Computed values

- Si(100)-(2×1), with one OH and one H on each dimer, and every OH on the same side of the row, then modified (OH replaced by F: 3.4 per nm²), recoil ejection of F from the surface, kick along the outward normal to the F atom, which has 1 F-Si bond to the surface and is outermost, 1.18 nm² cell at 0 K: r2SCAN molecular dynamics (remark: this method missed its lab check on differences between elements' cohesive energies; from the kinematics of one elastic head-on hit from behind, so not a sputtering threshold) minimum He ion energy needed to transfer the threshold recoil energy 11.7 eV, minimum Ne ion energy needed to transfer the threshold recoil energy 6.71 eV, minimum Ar ion energy needed to transfer the threshold recoil energy 7.67 eV, minimum Kr ion energy needed to transfer the threshold recoil energy 11.1 eV, minimum Xe ion energy needed to transfer the threshold recoil energy 15.2 eV, critical electron-beam energy for recoil ejection 55.1 keV
- bare Cu(110) surface, recoil ejection of Cu from the surface, kick along the outward normal to the Cu atom, which has 11 Cu-Cu bonds to the surface and lies 1.14 Å below the highest atom, 0.72 nm² cell at 0 K: r2SCAN molecular dynamics (remark: this method missed its lab check on differences between elements' cohesive energies; may be off, as the trajectory didn't conserve energy well; it probably has to squeeze past another atom; from the kinematics of one elastic head-on hit from behind, so not a sputtering threshold) minimum He ion energy needed to transfer the threshold recoil energy 25.9 eV, minimum Ne ion energy needed to transfer the threshold recoil energy 7.89 eV, minimum Ar ion energy needed to transfer the threshold recoil energy 6.09 eV, minimum Kr ion energy needed to transfer the threshold recoil energy 5.88 eV, minimum Xe ion energy needed to transfer the threshold recoil energy 6.56 eV, critical electron-beam energy for recoil ejection 146 keV
- uncovered NiAl(110) substrate, recoil ejection of Al from the surface, kick along the outward normal to the Al atom, which has 6 Al-Ni and 4 Al-Al bonds to the surface and is outermost, 0.92 nm² cell at 0 K: r2SCAN molecular dynamics (remark: not checked against measurements; from the kinematics of one elastic head-on hit from behind, so not a sputtering threshold) minimum He ion energy needed to transfer the threshold recoil energy 14.3 eV, minimum Ne ion energy needed to transfer the threshold recoil energy 6.55 eV, minimum Ar ion energy needed to transfer the threshold recoil energy 6.67 eV, minimum Kr ion energy needed to transfer the threshold recoil energy 8.71 eV, minimum Xe ion energy needed to transfer the threshold recoil energy 11.3 eV, critical electron-beam energy for recoil ejection 73.6 keV
- rearranged form of bare β-Si3N4(0001), recoil ejection of N from the surface, primary knock-on atom N, 0.46 Å deeper than the outermost atom, 3 N–Si bonds to the slab, directed along the normal toward vacuum, 1.50 nm² cell, 0 K: r2SCAN molecular dynamics (remark: not checked against measurements; from the kinematics of one elastic head-on hit from behind, so not a sputtering threshold) minimum He ion energy needed to transfer the threshold recoil energy 16.6 eV, minimum Ne ion energy needed to transfer the threshold recoil energy 11.9 eV, minimum Ar ion energy needed to transfer the threshold recoil energy 14.9 eV, minimum Kr ion energy needed to transfer the threshold recoil energy 23.4 eV, minimum Xe ion energy needed to transfer the threshold recoil energy 33.0 eV, critical electron-beam energy for recoil ejection 68.7 keV
- Cl-modified TiN(100) (2.8 Cl nm⁻² added to the bare surface), recoil ejection of Cl from the surface, momentum imparted along the outward normal to the topmost atom, Cl, held to the surface by 1 Cl-Ti bond, 0.71 nm² surface cell at 0 K: r2SCAN molecular dynamics (remark: not checked against measurements; the fragment may still share charge with the slab where its flight was stopped; from the kinematics of one elastic head-on hit from behind, so not a sputtering threshold) minimum He ion energy needed to transfer the threshold recoil energy 11.5 eV, minimum Ne ion energy needed to transfer the threshold recoil energy 4.55 eV, minimum Ar ion energy needed to transfer the threshold recoil energy 4.22 eV, minimum Kr ion energy needed to transfer the threshold recoil energy 5.04 eV, minimum Xe ion energy needed to transfer the threshold recoil energy 6.28 eV, critical electron-beam energy for recoil ejection 64.0 keV
- bare Al(100) surface, recoil ejection of Al from the surface, kick 25° from the outward normal at a random open azimuth to the Al atom, which has 8 Al-Al bonds to the surface and is outermost, 1.27 nm² cell at 0 K: r2SCAN molecular dynamics (remark: this method missed its lab check on differences between elements' cohesive energies; from the kinematics of one elastic head-on hit from behind, so not a sputtering threshold) minimum He ion energy needed to transfer the threshold recoil energy 12.5 eV, minimum Ne ion energy needed to transfer the threshold recoil energy 5.75 eV, minimum Ar ion energy needed to transfer the threshold recoil energy 5.85 eV, minimum Kr ion energy needed to transfer the threshold recoil energy 7.65 eV, minimum Xe ion energy needed to transfer the threshold recoil energy 9.96 eV, critical electron-beam energy for recoil ejection 65.1 keV
- rearranged form of amorphous SiO2 with OH, recoil ejection of O from the surface, kick along the outward normal to the O atom, which has 2 O-Si bonds to the surface and lies 1.59 Å below the highest atom, 1.45 nm² cell at 0 K: r2SCAN molecular dynamics (remark: not checked against measurements; a learned potential made the glass; from the kinematics of one elastic head-on hit from behind, so not a sputtering threshold) minimum He ion energy needed to transfer the threshold recoil energy 19.1 eV, minimum Ne ion energy needed to transfer the threshold recoil energy 12.4 eV, minimum Ar ion energy needed to transfer the threshold recoil energy 15.0 eV, minimum Kr ion energy needed to transfer the threshold recoil energy 22.7 eV, minimum Xe ion energy needed to transfer the threshold recoil energy 31.6 eV, critical electron-beam energy for recoil ejection 82.5 keV
- Cl-terminated Si0.5Ge0.5(100)-(2×1) (one Cl per dimer atom), recoil ejection of Cl from the surface, momentum imparted along the outward normal to the topmost atom, Cl, held to the surface by 1 Cl-Ge bond, 1.22 nm² surface cell at 0 K: r2SCAN molecular dynamics (remark: not checked against measurements; from the kinematics of one elastic head-on hit from behind, so not a sputtering threshold) minimum He ion energy needed to transfer the threshold recoil energy 10.8 eV, minimum Ne ion energy needed to transfer the threshold recoil energy 4.25 eV, minimum Ar ion energy needed to transfer the threshold recoil energy 3.95 eV, minimum Kr ion energy needed to transfer the threshold recoil energy 4.71 eV, minimum Xe ion energy needed to transfer the threshold recoil energy 5.87 eV, critical electron-beam energy for recoil ejection 60.0 keV